Calculated properties

* the reaction HCOOH* → HCO* + OH* on Ru(10-15) precovered with 1.2 dmpd per nm², 1.69 nm² cell, dmpd: 2,4-dimethylpentadienyl: r2SCAN+rVV10//rev-vdW-DF2 (remark: not checked against measurements) reaction energy at infinite separation of the adsorbed species -1.21 eV
* rock-salt CaO supercell with 4 of its 16 Ca atoms replaced by Zn, one quasi-random cell, stress-free, space group P1: HSE06 on r2SCAN+rVV10 geometries (remark: not checked against measurements; functionals give different space groups) calculated bandgap 4.69 eV
* oxidation of the Si–H bond in the silicon cluster model SiH(SiH3)(OH)–H by peracetic acid in water, 3 further explicit waters, etchant at 1 mol/L, multistep oxidation: PBE0-D3(BJ)/SMD//B3LYP-D4 (remark: this method missed its lab check; in ωB97M-V/SMD it lies below a neighboring minimum, so is no barrier from that side) ΔG‡(TS1) relative to separated reactants (Si–O formation + 2 H transfers, 25 °C) 61.8 kJ/mol
* hydroxylated wurtzite ZnO(0001) surface with a bridging OH density of 5.6 nm⁻², reaction OH* + EtOH → OEt* + H2O (surface group's replacement), 1.08 nm² cell: rev-vdW-DF2//r2SCAN+rVV10 (remark: not checked against measurements; the polar slab has an unscreened field) reaction energy ΔE, separated reactants → separated products, at the most favorable site found -0.19 eV
* 2H-aluminum nitride, Cd_Al, charge 0, spin 1/2, about C3v symmetry, nucleus: N with 3 Al at 1.83 to 1.87 Å and 1 Cd at 2.12 Å, 3.49 Å from the atom with the most spin, mean of 3 alike: PBEsol on HSE06 geometries ¹⁴N isotropic hyperfine coupling constant 0.84 MHz, axial part b of the ¹⁴N hyperfine interaction (A∥ = a_iso + 2b) 3.13 MHz, ¹⁴N NQCC 1.20 MHz, spin density integrated over the atom's Voronoi cell 0.063 electrons
* TS2 (AlCl2(H2O)-NH2 + HF, Al–N cleavage, AlN cluster model, aq.), 3 further explicit waters, etchant at 1 mol/L, a path on which the metal first binds the new group; at this point: Al-N breaks and H transfer: ωB97M-V/SMD//B3LYP-D4 Wiberg bond index of the Al–N bond to the leaving group 0.11, IAO partial charge of the central Al 1.24 e, IAO atomic charge on the departing N atom -0.84 e
* initially bare NbN(100) with 1.3 N per 100 Å² replaced by O, removal of one surface atom as NbO(g), 0.78 nm² cell: r2SCAN+rVV10 (remark: not checked against measurements; a rebuilt layer, which a real surface needn't reach; an upper bound) lowest removal energy found among the sites, with any ligands supplied by the surface 7.46 eV
* amorphous oxide with a metal composition of In:Ga:Zn = 5:1:3, O atom (bonded to 3 In and 1 Zn at 2.04 to 2.26 Å), defect-free, quenched sample 5: r2SCAN with semicore states (remark: such values missed their lab check; a learned potential made the glass) NQCC C_Q for ¹⁷O 1.58 MHz
* bixbyite yttrium oxide, Vac_Y–Hf_Y complex, charge -1, spin 1/2, on the Y site with 6 O at a mean 2.28 Å and the Y site with 6 O at a mean 2.28 Å, about C1 symmetry, nucleus: O with 4 Y at 2.26 to 2.33 Å, 2.79 Å from the atom with the most spin: HSE06 (remark: this charge is never the stable one) net p-electron spin within the atom's projector augmented-wave sphere 0.037 electrons
* reaction Rh(acac)(CO)2* → Rh(CH3C(O)CHC(CH2)O)(CO)2* + H* on Rh(211) precovered with 11.2 B per nm², 1.78 nm² cell, acac: acetylacetonate: harmonic transition-state theory on rev-vdW-DF2 (remark: this method missed its lab check on clean surfaces' barriers; may be too fast, as any rise to the separated fragments isn't counted) log10 of the reaction probability per gas-surface collision at 300 °C 0.0
* IGZO in P2/m, Vac_In–Ga_Zn complex, with its cations ordered, on the In site with 6 O neighbours at a mean 2.19 Å, net spin 1 μB at charge +1 and 2 μB at charge 0, in a metastable form at charge +1: HISS (remark: may be a broken-symmetry spin state; one charge is never the lowest (negative U); the same atoms are lower as another defect; such values missed their lab check) ΔE_rel at q = +1, initial geometry q = 0 1.46 eV, dimensionless Huang–Rhys coupling constant S for the defect relaxing in charge state +1 from its charge 0 geometry 47, ħΩ (charge +1, +1/0 configuration coordinate) 27 meV, ΔE_rel at q = 0, initial geometry q = +1 1.54 eV, dimensionless Huang–Rhys coupling constant S for the defect relaxing in charge state 0 from its charge +1 geometry 44, ħΩ (charge 0, +1/0 configuration coordinate) 32 meV
* zinc-blende gallium phosphide in F-43m, Si_Ga–N_P complex, in its lowest form at each charge: DD-r2SCAN (remark: the pair may not be bound; not checked against measurements) (+/0) charge transition level above the VBM 1.76 eV, pressure coefficient of ε(+1/0) − EV 8 meV/GPa, pressure coefficient of the depth of the (+1/0) charge transition level below the conduction band edge -26 meV/GPa